DFT results

We ran rev-vdW-DF2 on TaNbMoWSe8 (Pm) and found that its formation energy is -0.72 eV atom⁻¹.
We ran r²SCAN on a NaAgN2O4(010) slab (No. 43) (8.3 Å film) and found that its computed E_g is 2.22 eV.
When niobium substituting for silicon (Nb_Si) in orthorhombic zinc silicon nitride (1 in 8) is calculated with PBEsol, the computed widest DOS gap near the Fermi level E_F is 2.952 eV and the computed HOMO-LUMO gap is 0.049 eV.
We ran r²SCAN on a slab cut parallel to the (10-10) plane of Ca6PdBi2 (about 7 Å thick (on the ordered crystal's own axes), with Y for the outermost Ca) and found that its work function φ is 3.18 eV.